Compound, Symmetry, Case, Theory, Result
TiW2Al5, #123, "neutral Al_Ti, simulation box of 32 atoms", HSE06, electronic density of states near the Fermi level (within about 0.4 eV) 0.414 states/eV per atom
Sn2SiGe5C2, #8, -, PBEsol, electronic density of states near the Fermi level (within about 0.4 eV) 0.156 states/eV per atom; ΔE_mix vs. Cm SnSi3C and Cm SnGe3C 23.34 meV/atom
Nb2W2Ge3Si5, Pmm2, -, TM, electronic density of states near the Fermi level (within about 0.4 eV) 0.271 states/eV per atom
WNbV2C3, #8, -, HSE06, electronic density of states near the Fermi level (within about 0.4 eV) 0.398 states/eV per atom